Crystal	Space group	Case	Method	Remark	Result	experiment
La4Tl2O	I4/mmm	-	DFT-LDA	-	volume 27.8 Å^3/atom	-
LiAlSiS4	I-4	-	MS0	-	conduction-band effective mass 0.51 m_0	-
PrGaO3	Pm-3m	-	DFT (PBEsol)	-	ΔHf -2.62 eV atom⁻¹	-
AuCN	P6mm	-	PBEsol+D3(BJ)	doubtful: it relaxed to a cell whose proportions differ from the given one's by over 8%	ΔHf 0.53 eV atom⁻¹	-
RbCrTe2	C2/c	-	PET-OMat-S (machine-learned potential)	-	bulk modulus B0 10 GPa	-
Li2SiS3	Cmc2_1	-	PET-MAD-S 1.6 (machine-learned potential)	-	volume 19.6 Å^3/atom	-
HgGaF5	Immm	-	MACE-MPA-0 (machine-learned potential)	-	lowest optical-branch frequency at the BZ center (negative for an imaginary mode) -55.42 cm-1	-
NCl	P-1	-	r2SCAN+rVV10	-	ΔHf -0.11 eV atom⁻¹	-
Si2H4O2SSe	Pc	at 1 GPa	DD-RSH-CAM	-	theoretical band gap Eg 5.55 eV	-
FePd	Pm-3m	-	vdW-DF-cx	not the ground state	N(E) within ~0.2 eV of EF 1.447 states/eV per atom; average vF 2.724 10⁵ m/s; near-EF spin polarization -87.08 %; largest atomic spin magnetic moment 3.016 μ_B	FePd (P4/mmm): ordered moment = 2.9 μB (for Fe, neutron diffraction)
Nb3MoN4	P-6m2	biaxially strained by +1.5% in the (0001) plane, cell otherwise fixed	rev-vdW-DF2	-	theoretical band gap Eg 0.00 eV	-
MnRhPt6	I4/mmm	-	SevenNet-l3i5 (machine-learned potential)	-	ΔHf -0.20 eV atom⁻¹	-
SrBiPO6	P312	-	HSE06 hybrid DFT	-	ΔHf -1.84 eV atom⁻¹	-
RbHfBr3	P63/mmc	-	SevenNet-0 (machine-learned potential)	-	C44 3.62 GPa; isotropic Poisson ratio (VRH) 0.368; longitudinal wave velocity of the polycrystalline aggregate 2.034 km/s; transverse acoustic velocity vT in polycrystalline form 0.928 km/s; Debye temperature (elastic) 97.55 K	-
C4H9N5	C2/c	(001) biaxial strain, ε = -0.5%	HSE06+D3	-	lattice parameter a 15.94 Å; cell length b 6.070 Å; c 12.74 Å; ρ 1.381 g/cm3; nearest-neighbor distance averaged over all atoms 1.150 Å; shortest H nearest-neighbour distance 1.065 Å	-
Ni2Ge	P-62m	-	WC	-	N(E) within ~0.2 eV of EF 0.336 states/eV per atom	-
C3S2	Cmce	[100], [010] shear strain component = +4.5%	r2SCAN+D3(BJ)	-	theoretical Eg (direct) 2.089 eV	-
MgAu2Ga	Fm-3m	-	r2SCAN meta-GGA	-	N(E) within ~0.2 eV of EF 0.266 states/eV per atom; average vF 11.98 10⁵ m/s	-
Ag7In	Fmmm	-	rMS-RPBEl	-	volume 17.8 Å^3/atom	-
YTaN2	P3m1	P3m1-type order, 38% pairs of dissimilar atoms	HSE06 hybrid DFT	doubtful: it includes the strain energy of another functional's geometry	ΔHf -1.47 eV atom⁻¹	-
Na2CdSnSe4	I-4	-	MACE-MPA-0 (machine-learned potential)	doubtful: it relaxed to a cell whose proportions differ from the given one's by over 8%	arithmetic mean of the Voigt and Reuss shear moduli 7.42 GPa; VRH Young's modulus 20.36 GPa; maximum zone-centre vibrational frequency of the computational cell 221.4 cm-1; isotropic Poisson ratio (VRH) 0.373; longitudinal wave velocity of the polycrystalline aggregate 3.063 km/s; transverse acoustic velocity vT in polycrystalline form 1.380 km/s	-
SrIr2Si2	I4/mmm	-	DFT (PBEsol)	-	lowest optical-branch frequency at the BZ center (negative for an imaginary mode) 132.6 cm-1	-
Ti2V2C3	R3m	-	MACE-MPA-0 (machine-learned potential)	-	volume 10.7 Å^3/atom	-
Ga3P2As	Immm	cell parameters taken from In3P2As	DFT (PBEsol)	-	N(E) within ~0.2 eV of EF 0.636 states/eV per atom	-